Computed values

AM05 gives Pd₄Se in P4̄2₁c (using the Pd₄S cell parameters) a density of electronic states g(E) within roughly 0.2 eV on either side of the Fermi level of 0.426 states/eV per atom. PET-MAD-S 1.6 (machine-learned potential) predicts that ordered Ge₀.₅Si₄.₅C₂ in Cm ((100) in-plane biaxial strain of +0.5%) has an E_strained − E_unstrained of 0.667 meV per atom and a mean in-plane stress σ∥ (positive = tensile) of 1.422 GPa. PBEsol gives ordered Cd₀.₂₅Zn₀.₇₅S in P3m1 (using the MgZn₃S₄ cell parameters) a wavenumber of the lowest-lying optical phonon at the Brillouin zone centre (negative if imaginary) of 40.29 cm^-1. SevenNet-0 (machine-learned potential) predicts that IrCuAl2 in P4/mmm has a wavenumber of the lowest-lying optical phonon at the Brillouin zone centre (negative if imaginary) of 17.82 cm^-1. PBEsol predicts that PbCdSeTe in R3m (uniaxially strained by +1.6% along [0001], zero transverse strain) has a computed bandgap energy of 0.0 eV. PBE gives Pb₂HfTiO₆ in P4/mmm a unit-cell parameter a of 5.737 angstrom, a lattice parameter c of 4.098 angstrom, a crystal density of 9.072 g/cm3 and an average nearest-neighbor distance ⟨dNN⟩ of 2.172 angstrom. MACE-MPA-0 (machine-learned potential) predicts that CdHfO3 in Pm-3m has a formation energy of -2.4 eV/atom. r2SCAN+D3(BJ) gives AuAlPCl in R3m (remark: doubtful: it includes the strain energy of another functional's geometry) a formation energy of -0.3 eV/atom. PBE gives AuNiSb₂ in P3̄m1 a formation energy of -0.2 eV/atom. PBEsol gives Pb2Zn2Se2TeS in P3m1 (remark: without LO-TO splitting) a highest-frequency Γ mode without LO–TO splitting of 289 cm^-1. PBE gives AgCuAu₂ in P4/mmm (using the AgCuZn₂ cell parameters) a density of electronic states g(E) within roughly 0.2 eV on either side of the Fermi level of 0.269 states/eV per atom and a mean carrier speed at the Fermi energy of 11.87 10⁵ m/s. PBEsol gives Cs2RbI3 in I4/mmm (+3% uniaxial strain along [001]) a wavenumber of the lowest-lying optical phonon at the Brillouin zone centre (negative if imaginary) of 20.52 cm^-1. GFN1-xTB (tight binding) predicts that Ga₂Al₃P₂As₃ in Imm2 ((100) in-plane biaxial strain of -1%) has an E_strained − E_unstrained of 1.801 meV per atom and a mean in-plane stress σ∥ (positive = tensile) of -1.310 GPa. RPBE gives PdAu₄Cu₃Sn₄ in C2/m a density of electronic states g(E) within roughly 0.4 eV on either side of the Fermi level of 0.335 states/eV per atom. PBEsol gives SnSi₂O₆ in C2 ((001) in-plane biaxial strain of -0.75%) (remark: doubtful) a directionally averaged hole effective mass (harmonic mean) of 3.158 m_e. PBE+U gives Mn₈AgO₁₃ in R3̄ a magnetic moment of 1.4 μ_B/atom.